[DD-r2SCANH] orthorhombic Ag1 S1 Sr1 Te2 Y1 (Cmcm): computed widest gap near the Fermi level = 2.011 eV, computed gap between filled and empty levels = 2.011 eV